Formula, Case, Theory, Remark, Result
V_N defect in the interface region of Al2O3 on GaN(0001), "1.5 Å deep in GaN from interface 1, the Ga-polar (0001) face of GaN in contact with Al2O3, 4-fold Ga coordinated", HSE06, one site in one model; the defect moves or rebonds away from this site, "integrated spin density in charge state +1 0.00 μB; d_min(Ga–Ga) across the vacancy, q = +1 3.22 Å"
amorphous SiO2 with 4.1 OH/nm², "H2 adsorbed on a full inhibitor layer of ethanol (bound by EtOH + OH* → C2H5O* + H2O; 3.4 per nm²), 1.45 nm² surface unit cell", transition-state theory on ωB97M-V//r²SCAN+rVV10, r2SCAN+rVV10 missed its lab check on layers' densities and losses; one patch of a glass that a learned potential made; the slab has a lower form, Arrhenius Ea for molecular desorption at 250 °C 0.03 eV; log10 of the rate constant for non-dissociative desorption in s⁻¹ at 150 °C 11.9; log10 of the rate constant for non-dissociative desorption in s⁻¹ at 250 °C 12.0; log10 of the rate constant for non-dissociative desorption in s⁻¹ at 350 °C 12.0; log10 of the rate constant for non-dissociative desorption in s⁻¹ at 450 °C 12.0